First-principles data

ZrGeSi2O8 (C2/m, no. 12), at 6 GPa by AM05 => hole effective mass mh* harmonically averaged over directions 1.472 m0
Ga2AlSbAs2 (I-4m2, no. 119) by PBEsol (remark: doubtful: the gap is so narrow that the bands may be inverted) => hole effective mass mh* harmonically averaged over directions 0.071 m0
magnesium germanium nitride (MgGeN2) (R3m, no. 160) by PBEsol (remark: doubtful: the gap is so narrow that the bands may be inverted) => hole effective mass mh* harmonically averaged over directions 0.284 m0
KNaMgF4 (I4mm) by PBE+rVV10L (remark: doubtful) => hole effective mass mh* harmonically averaged over directions 4.000 m0